{"formula": "7 at.% F-doped silica glass (SiOF) modeled as Si36F8O68", "case": "one HF molecule, at one cell's bottleneck, in a ring of 7 Si and 7 O atoms, centred 2.06 Å from the nearest atom of the undisturbed glass, closest contact H to O 1.77 Å, at the transition state", "xc": "r2SCAN+rVV10", "remark": "the glass is a bond-switching model", "highest harmonic frequency of the guest (host atoms fixed) [cm^-1]": 3730, "harmonic wavenumber ν̃ of the 2nd highest guest mode in a rigid glass matrix [cm^-1]": 640, "3rd highest harmonic vibrational wavenumber of the guest in the rigid glass [cm^-1]": 500, "4th highest harmonic normal-mode frequency of the gas species with the glass network fixed [cm^-1]": 240, "5th highest harmonic normal-mode frequency of the gas species with the glass network fixed [cm^-1]": 160}
{"formula": "densified a-SiO2", "case": "one H2 molecule, at one cell's lowest site, centred 2.64 Å from the nearest atom of the undisturbed glass, closest contact H to O 2.47 Å, at rest", "xc": "r2SCAN+rVV10", "remark": "the glass is a bond-switching model", "highest harmonic frequency of the guest (host atoms fixed) [cm^-1]": 4370, "harmonic wavenumber ν̃ of the 2nd highest guest mode in a rigid glass matrix [cm^-1]": 490, "3rd highest harmonic vibrational wavenumber of the guest in the rigid glass [cm^-1]": 470, "4th highest harmonic normal-mode frequency of the gas species with the glass network fixed [cm^-1]": 360, "5th highest harmonic normal-mode frequency of the gas species with the glass network fixed [cm^-1]": 320, "6th highest harmonic normal-mode frequency of the gas species with the glass network fixed [cm^-1]": 270}
{"formula": "organosilicate glass (SiCOH) with CH2 as a quarter of its bridges (modelled as Si32C16O48H32)", "case": "one CH4 molecule, at one cell's lowest site, centred 3.17 Å from the nearest atom of the undisturbed glass, closest contact H to H 2.69 Å, at rest", "xc": "r2SCAN+rVV10", "remark": "the glass is a bond-switching model", "13th highest harmonic normal-mode frequency of the gas species with the glass network fixed [cm^-1]": 80}
{"formula": "amorphous SiOCN network in which 11% of the atoms are hydrogen (simulation cell Si40O40N18C10H14)", "case": "one He atom, at one cell's bottleneck, in a ring of 11 Si, 2 C, 2 N and 7 O atoms, centred 2.25 Å from the nearest atom of the undisturbed glass, closest contact He to H 2.28 Å, at the transition state", "xc": "r2SCAN+rVV10", "remark": "the glass is a bond-switching model", "highest harmonic frequency of the guest (host atoms fixed) [cm^-1]": 220, "harmonic wavenumber ν̃ of the 2nd highest guest mode in a rigid glass matrix [cm^-1]": 180}